DFT results

According to DD-PBE0 on HSE06 geometries, the Si–C complex (Si(Al)–C(O)) in alpha-aluminium oxide (R-3c, #167) (charge +1, spin 1, about C1 symmetry, nucleus: Al with 5 O at 1.84 to 1.98 Å and 1 C at 2.00 Å, 2.0 Å from the atom with the most spin) has an aluminum-27 nuclear quadrupole coupling eQV_zz/h of -4.91 MHz and a spin-up minus spin-down electron count in the atom's Voronoi cell of 0.048 electrons.